According to rSCAN, Al2Ga3TlP6 (space group No. 156) (remark: doubtful: the cell isn't fully relaxed) has an atomic volume of 21.4 Å3/atom. At the GAM level, Sb3Se2 (space group No. 166) shows an atomic volume of 31.9 Å3/atom.